Computed values

With PET-OMat-S (machine-learned potential), we obtain for ScGa5N6 [Pmm2] (lattice fixed to that of Ga5AlN6) a G_Hill of 79.82 GPa, an E_VRH of 211.4 GPa, a VRH Poisson's ratio of 0.325, a longitudinal acoustic velocity (polycrystalline average) of 7.334 km/s, a transverse sound velocity vt of the polycrystalline aggregate of 3.737 km/s and a Debye temperature from elastic constants of 551.3 K. Calculations on cubic titanium trialuminide (ε_biax = +1.5% in the (001) plane, all other strains zero) with PBEsol yield a R(589 nm) of 51.45 %, an optical constant n at 589 nm of 3.198, a k at 589 nm of 2.954, an optical constant n at 193 nm of 0.617 and a k at 193 nm of 2.953. With TM, we obtain for CoFeVGe [P4mm] an electronic density of states near the Fermi level (within about 0.2 eV) of 0.557 states/eV per atom, a mean carrier speed at the Fermi energy of 1.906 10⁵ m/s, a spin polarization near the Fermi level of 81.73 % and a largest atomic spin magnetic moment of 0.977 μB. With r2SCAN+D3(BJ), we obtain for C20H28Br2O4 [P21/c] a calculated E_gap of 4.16 eV. With PET-MAD-S 1.6 (machine-learned potential), we obtain for Cu3Pd4Ge [I4/mmm] an E_form of -0.26 eV/atom. Calculations on Pd4Pt3Fe8Mn [P4mm] with HSE12s yield a calculated E_gap of 0.00 eV. Calculations on Mo4WNb3 [P4/mmm] with PBEsol yield an electronic density of states near the Fermi level (within about 0.2 eV) of 0.524 states/eV per atom, a G_Hill of 98.53 GPa, an E_VRH of 261.0 GPa, an elastic stiffness constant C11 of 434.3 GPa, an elastic stiffness constant C12 of 161.1 GPa and an elastic stiffness constant C13 of 153.4 GPa. With LDA, we obtain for Ni4VHf3 [P4/mmm] (remark: doubtful) a volume of 14.1 Å^3/atom.